Simulation summary

r2SCAN+rVV10//rev-vdW-DF2 predicts that *CH₃NCH₂ → *CH₃NCH + *H on the Al/Sc-terminated Al₃Sc(111) facet (remark: the same calculation in rev-vdW-DF2 missed its lab check) has a reaction barrier measured from the adsorbed reactant of 0.67 eV and a TS energy vs. gas-phase reactant of -1.54 eV. RPBE on rescaled r2SCAN geometries gives a freestanding (112̄0) thin film (t = 1.76 nm) of TaN (P6̄m2) (12 atomic layers) (remark: this method missed its lab check on elements' work functions) a Φ of 4.15 eV. RPBE//r2SCAN+rVV10 predicts that bis(ethylbenzene)molybdenum adsorbed on clean W(110) (1.13 nm² cell) (remark: not checked against measurements; a lower, reacted state exists; a structure isn't fully relaxed; crowded by its periodic images; the adsorbed molecule has a nearly broken bond) has an E_ads of the molecule (negative = bound) of -1.05 eV. dielectric-dependent r2SCAN hybrid on r2SCAN geometries gives boron impurity on a silicon site at a pure-edge Lomer dislocation in Si (Fd3̄m) (Burgers vector 1/2⟨110⟩, line along ⟨110⟩, glide plane (001), core structure: 5/7 ring, one defect per 15.4 Å of line) (remark: the same calculation in r2SCAN missed its lab check; may be wrong, to judge by measurements; the crystal between the cell's cores is strongly sheared) a segregation energy to the dislocation for charge state -1, sign chosen so that positive means attraction of 0.87 eV. r2SCAN+rVV10 predicts that the reaction Hf(OiPr)4 → Hf(OiPr)3* + OiPr* (Hf(OiPr)4 = tetraisopropoxohafnium) on clean Ru(0001) (1.57 nm² cell) (remark: this method missed its lab check on barriers; the saddle may be that of another motion) has an activation barrier from the adsorbed state of 0.59 eV and an apparent barrier (transition state vs. separated reactants) of -2.91 eV. one-shot HSE06 on r2SCAN+rVV10 orbitals and geometries gives a free-standing (-101) film of 8 cation layers cut from monoclinic (P21/c) HfO2 (with 3 HCl taken up on each face per 35 Å² cell) (remark: not checked against measurements; some molecules are loosely bound and turn easily; sensitive to the arrangement of H) a shift in bulk-based ionization potential from the bare-slab value (averaged over both surfaces) of 0.95 eV. HSE06 on r2SCAN geometries predicts that an O atom (bonded to 2 Ga and 1 Zn; 3.58 Å from the defect) at an O vacancy holding one H (charge +1; as H on metal; the missing O was bonded to 2 Ga and 1 Zn; nearest metals Ga at 1.8 Å, Ga at 2.1 Å, Ga at 3.2 Å, Zn at 3.4 Å and Zn at 3.4 Å) in a-InGaZnO (In:Ga:Zn = 1:1:2) (remark: such values missed their lab check; a learned potential made the glass; includes a lasting rearrangement of the glass) has a ¹⁷O quadrupolar coupling constant C_Q of 6.97 MHz. HSE06 gives H interstitial defect in a low-density amorphous InGaZnO₄ network (4.75 g cm⁻³) (mean over sites) (remark: a learned potential made the glass; not checked against measurements; leaves out levels buried in the valence band, so may be too shallow; some of its traps are shallow in r2SCAN, and may ionise in a larger cell) a filled Kohn-Sham defect level relative to the conduction band minimum (charge -1, as a hydroxyl beside two trapped electrons) of -0.93 eV. LAK on r2SCAN geometries gives an O atom (bonded to 4 In; 2.57 Å from the defect) at interstitial H (charge -1; as a hydroxyl; nearest metals In at 2.3 Å, Zn at 2.3 Å, In at 2.4 Å, In at 2.5 Å and In at 2.9 Å) in amorphous indium zinc oxide with an atomic In:Zn ratio of 2:1 (remark: such values missed their lab check; a learned potential made the glass; it may ionize in a larger cell; metals trap two of the electrons, and in HSE06 such forms are almost never as stable as charge +1; includes a lasting rearrangement of the glass) a ¹⁷O quadrupolar coupling constant C_Q of 1.94 MHz. PBEsol gives non-polar orthorhombic HfO₂ (space group Pbcn) doped with 25 cat.% Ge (stress-free, one quasi-random Hf24Ge8O64 cell) (remark: not checked against measurements) a shortest axis of the pseudocubic unit cell of 4.818 angstrom, an intermediate pseudocubic lattice constant of 5.069 angstrom and a longest cell edge in the pseudocubic setting of 5.561 angstrom. ωB97X-D3(BJ) gives the transition state of the gas-phase protolysis Rh(acac)(cod) + N2H4 → Rh(NH2NH)(cod) + Hacac (singlet path; Hacac: acetylacetone (enol), acac: acetylacetonate, cod: 1,5-cyclooctadiene) a length of the breaking Rh–O bond of 2.60 angstrom, a Mayer bond order of the breaking Rh–O bond of 0.13, a length of the breaking H–N bond of 1.40 angstrom, a Mayer bond order of the breaking H–N bond of 0.30, a forming Rh–N bond length of 2.01 angstrom and a BO_Mayer(Rh–N) of the forming bond of 0.96. r2SCAN+rVV10 + spin-orbit coupling gives hydrogen adatom on free-standing single-layer 1T-PtS₂ (remark: such values missed their lab check) a (+/0) level relative to the valence band maximum of 0.89 eV, a (+/0) level's depth below the conduction band minimum of 1.12 eV, a (+1/0) transition level referenced to vacuum of -5.71 eV, a (0/−) level relative to the valence band maximum of 1.74 eV, a (0/−) level's depth below the conduction band minimum of 0.28 eV and a (0/-1) transition level referenced to vacuum of -4.86 eV. B2GP-PLYP-D3(BJ)//ωB97X-D3(BJ) gives the gas-phase dissociation InH(NMe3) → InH + NMe3 (remark: not checked against measurements) a 0 K bond dissociation energy of 0.60 eV. PBE0-D3(BJ) gives gaseous Co(SiH3)(CO)4 a permanent electric dipole moment of 0.40 D, a HOMO energy level of -7.75 eV, a computed E_LUMO − E_HOMO of 6.48 eV, a zero-point vibrational energy of 157.3 kJ mol⁻¹, a standard molar entropy at 298 K of 446 J/(mol K) and a harmonic frequency of the mode with the highest IR intensity of 2119 cm⁻¹. RPBE//rev-vdW-DF2 predicts that the reaction SiH3OC(CH3)(CHC(CH3)(O))* → acac* + SiH3* on Ru/Si-terminated CsCl-type RuSi(110) (acac: acetylacetonate) (remark: not checked against measurements; a lower, chelated state may have been missed) has a ΔE_rxn (species adsorbed separately) of -0.03 eV. optB88-vdW//r2SCAN+rVV10 predicts that a full inhibitor layer of ethanol (bound by EtOH → C2H5O* + H*) on clean TiSi₂(001) with the C54 structure (1.57 nm² cell, 5.1 molecules per nm²) (remark: r2SCAN+rVV10 missed its lab check on layers' densities and losses; the slab has a lower form) has a reaction energy per molecule, averaged over the layer of -1.89 eV and a reaction energy of re-inserting the least stable molecule into the layer of -1.16 eV. PBEsol ΔSCF on r2SCAN+rVV10 geometries predicts that a C atom (bonded to H, 2 C and Mg; one of 7 alike) of intact adsorbed MgCp2 on SiO₂(101) (α-cristobalite, single SiOH: 4.9 nm⁻²) (coverage 0.61 per nm²) (remark: not checked against measurements; partly dissociated, with a bond stretched by over 18%) has a C 1s core-level shift (CLS) referenced to the C atom with H, 2 C and Mg neighbors in an isolated MgCp2 molecule of -0.53 eV. PBEsol on HSE06 geometries predicts that the model's only O atom bonded to one Ga and one Hf in the amorphous HfO2 in a stack of HfO₂-covered, gallium-terminated GaAs(001) (remark: atoms' shifts narrowly missed their lab check; one small model of the interface) has an O 1s initial-state CLS with respect to the average line position in the a-HfO₂ interior of -0.52 eV. PBE0-D3(BJ) predicts that the gas-phase reaction GeI4 → GeI3 + I has an interatomic distance from germanium to the iodine atom of the leaving ligand in the reactant of 2.504 angstrom, a sum of Wiberg-Mayer bond orders to the leaving ligand of 0.94, a compliance-based force constant of the bond that breaks of 165 N/m, a q_Bader(leaving ligand) in the reactant of -0.26 e and an electronic bond dissociation energy without fragment relaxation of 248 kJ mol⁻¹. r2SCAN gives a vacant O site near the interface of SiO₂ on the (001) surface of Si₀.₇₅Ge₀.₂₅ strained to Si (0.9 Å into the Si0.75Ge0.25 from interface 1, total charge 0, reaction: Si-Si + HF → Si-F + H-Si) (remark: one path at one site in one model; the reactants have a lower arrangement; only H's modes are counted, with one too many at the saddle; not checked against measurements) a ZPE correction to Ea,fwd with ordinary hydrogen (protium) of -0.082 eV, a ZPE correction to Ea,fwd with D in place of H of -0.058 eV, a ΔZPE of the reverse barrier with hydrogen of -0.007 eV, a zero-point energy correction to the reverse barrier for deuterium of -0.005 eV, a ZPE correction to the reaction energy (H) of -0.075 eV and a zero-point energy correction to the reaction energy, with deuterium of -0.053 eV. HSE06 on r2SCAN+rVV10 geometries gives tetragonal P42/nmc ZrO₂ with Ce substituting 6.25% of the cations (clamped to the polar phase's (001) plane at -3% biaxial strain, in its own lowest orientation, one quasi-random Zr30Ce2O64 cell) (remark: not checked against measurements) a HOMO offset relative to the polar Pca2_1 film, with levels aligned at the anions of -0.14 eV and a CBM position referenced to the CBM of the polar Pca21 film, using anion alignment of 0.03 eV. r2SCAN gives the (110) NbC surface (Fm3̄m) (15.8 Å slab, relaxed in the 1×1 cell, cut between atomic planes 1.58 Å apart, with Nb and C outermost on both sides, for the Nb atom 0.17 Å below the outermost atom) (remark: may depend on the slab's thickness; r2SCAN probably overstates the clean faces' magnetism) an outward displacement from the ideal bulk position of -0.18 angstrom, an in-plane displacement from the bulk position of 0.00 angstrom, a Bader effective charge Q of 1.52 e and a shortest Nb-C interatomic distance of 2.084 angstrom. RPBE//r2SCAN+rVV10 gives the reaction Pd(NH3)2* + 2 Cl* → Pd vacancy + PdCl2(NH3)2(g) at a top Pd atom (originally bonded to 4 Cl) on (110) facet of α-PdCl₂ (1.55 nm² cell) (remark: not checked against measurements) an E_des(etch product) of 1.25 eV. r2SCAN+rVV10 gives the reaction N-H* + Mo(NMe2)4 → N-Mo(NMe2)3* + HNMe2 (Mo(NMe2)4 = tetrakis(dimethylamido)molybdenum) at a full inhibitor layer of acetic acid (bound by AcOH + NH2* → C2H3O2* + NH3; 4.3 per nm²), less one molecule per cell, on amorphous Si₃N₄ film surface with NH₂ and NH site densities of 4.3 and 4.3 nm⁻², respectively (1.16 nm² cell) (remark: one patch of a glass that a learned potential made; the slab has a lower form) a shorter of the two H-N distances involved in the reaction at the transition state of 1.28 angstrom, a longer reacting H–N bond distance at the saddle point of 1.37 angstrom, a shorter of the two Mo-N distances involved in the reaction at the transition state of 2.12 angstrom and a longer reacting Mo–N bond distance at the saddle point of 2.77 angstrom.